DFT results

## zinc-blende aluminum arsenide, Al-site Ga (GaAl), chemical potentials referenced to the elemental phases
rev-vdW-DF2 with HSE06 band edges results
remark: not checked against measurements
defect formation energy at mid-gap: 0.39 eV
ground-state defect charge for E_F − E_V = E_g/2: 0.00 e

## FeSi-type RuSi [P213], interstitial Cl, with the pure elements as reservoirs
r2SCAN with HSE06 band edges results
remark: an unsure finite-size correction; a lower state may be missing; not checked against measurements
defect formation energy at mid-gap: 7.23 eV
ground-state defect charge for E_F − E_V = E_g/2: 1 e

## 4H-silicon carbide [P6_3mc], C-site Cr (CrC), substitutional 2a site bonded to 4 Si, mean bond length at the site 1.89 Å, atoms exchanged with the pure elemental phases
r2SCAN with HSE06 band edges results
remark: not checked against measurements
defect formation energy at mid-gap: 6.32 eV
ground-state defect charge for E_F − E_V = E_g/2: 1 e

## 2H-MoS2 [P63/mmc], Ir on Mo's site, with the pure elements as reservoirs
HSE06 results
remark: a hybrid suits this metal reservoir poorly; not checked against measurements
defect formation energy at mid-gap: 4.20 eV
ground-state defect charge for E_F − E_V = E_g/2: 0.00 e
defect formation energy at the valence band maximum (q = +1): 3.73 eV
defect formation energy at the valence band maximum (q = 0): 4.20 eV
defect formation energy at the valence band maximum (q = -1): 5.02 eV

## h-boron nitride [P6_3/mmc], B-site Ti (TiB), chemical potentials referenced to the elemental phases
HSE06 results
remark: a hybrid suits this metal reservoir poorly; not checked against measurements
defect formation energy at mid-gap: 3.07 eV
ground-state defect charge for E_F − E_V = E_g/2: 1 e
defect formation energy at the valence band maximum (q = +1): 0.32 eV
defect formation energy at the valence band maximum (q = 0): 3.42 eV
defect formation energy at the valence band maximum (q = -1): 7.95 eV

## Ta3N5 [Cmcm], Ge on Ta's site, on the 8f site with 6 N neighbours at a mean 2.09 Å, with the pure elements as reservoirs
rev-vdW-DF2 with HSE06 band edges results
remark: not checked against measurements
defect formation energy at mid-gap: 4.68 eV
ground-state defect charge for E_F − E_V = E_g/2: -1 e

## wurtzite aluminum nitride [P6_3mc], Al-site Mn (MnAl), chemical potentials referenced to the elemental phases
r2SCAN with HSE06 band edges results
remark: not checked against measurements
defect formation energy at mid-gap: 3.16 eV
ground-state defect charge for E_F − E_V = E_g/2: -1 e

## bixbyite indium(III) oxide [Ia-3], Zn interstitial (Zn_i), chemical potentials referenced to the elemental phases
r2SCAN with HSE06 band edges results
remark: a lower state may be missing; not checked against measurements
defect formation energy at mid-gap: -0.74 eV
ground-state defect charge for E_F − E_V = E_g/2: 2 e